Calculated properties

wurtzite AlN doped with 16.7% In on the cation sites, with the dopants aligned in continuous columns along the c axis, stress-free, Al40In8N48 cell by r2SCAN+rVV10 → volume per cation 22.19 Å³, c-to-a ratio 1.604, ⟨u⟩ 0.3816
layered hexagonal (held flat) ZnO with Mg on 66.7% of the cation sites, clamped to the wurtzite phase's (0001) plane at +1% biaxial strain, one quasi-random Mg32Zn16O48 cell by r2SCAN+rVV10 → volume per cation 20.83 Å³, c-to-a ratio 1.351, mean in-plane stress (tensile positive) -18.4 GPa
Zn/Zr co-doped zinc-blende AlN (8.33% Zn and 8.33% Zr, as fractions of cation sites), stress-free, one quasi-random Al40Zn4Zr4N48 cell by r2SCAN+rVV10 → volume per cation 21.79 Å³
(Mg, Ti)-codoped w-AlN with Mg on 8.33% and Ti on 8.33% of cation sites, stress-free, one quasi-random Al40Mg4Ti4N48 cell by r2SCAN+rVV10 → volume per cation 21.35 Å³, c-to-a ratio 1.582, ⟨u⟩ 0.3849
wurtzite-type GaN with yttrium substituted on 8.33% of the cation sites, stress-free, one quasi-random Ga44Y4N48 cell by r2SCAN+rVV10 → volume per cation 23.56 Å³, c-to-a ratio 1.612, ⟨u⟩ 0.3794
wurtzite-type AlN with gadolinium substituted on 8.33% of the cation sites, (0001) film at -2% biaxial strain, one quasi-random Al44Gd4N48 cell by r2SCAN+rVV10 → volume per cation 21.31 Å³, c-to-a ratio 1.643, ⟨u⟩ 0.3776, mean in-plane stress (tensile positive) -8.9 GPa
polar orthorhombic (Pca21) Hf0.5Zr0.5O2 with Y on 6.25% of the cation sites and Ta on 6.25% of the cation sites, stress-free, one quasi-random Hf14Zr14Y2Ta2O64 cell by r2SCAN+rVV10 → volume per cation 33.66 Å³, ⟨δ_polar⟩ of the anions from fluorite sites 0.286 Å
o-ZrO2 (Pca2₁, polar), (111) film at -2% biaxial strain by r2SCAN+rVV10 → volume per cation 33.11 Å³, ⟨δ_polar⟩ of the anions from fluorite sites 0.304 Å, mean in-plane stress (tensile positive) -8.5 GPa
wurtzite-type AlN with indium substituted on 33.3% of the cation sites, (0001) film at +2% biaxial strain, one quasi-random Al32In16N48 cell, uniform polarization reversal through the layered hexagonal structure by r2SCAN+rVV10 → volume per cation at the transition state 22.39 Å³, transition-state c/a ratio 1.430, computed Eg (at the transition state) 2.08 eV
tetragonal HfO2:Lu,Nb (P42/nmc, 12.5% Lu and 12.5% Nb relative to all cations), stress-free, one quasi-random Hf24Lu4Nb4O64 cell by r2SCAN+rVV10 → volume per cation 33.27 Å³
polar orthorhombic (Pca21) HfO2 with La on 6.25% of the cation sites, Sc on 6.25% of the cation sites and compensating vacancies on 3.12% of the O sites, stress-free, one quasi-random Hf28La2Sc2O62 cell, uniform polarization reversal through the tetragonal structure by r2SCAN+rVV10 (remark: the tetragonal structure is no minimum here, so the path may pass by others) → volume per cation at the transition state 33.68 Å³, computed Eg (at the transition state) 4.10 eV
Y-doped layered hexagonal AlN (41.7% of cation sites, layers held flat), stress-free, one quasi-random Al28Y20N48 cell by r2SCAN+rVV10 → volume per cation 25.74 Å³, c-to-a ratio 1.287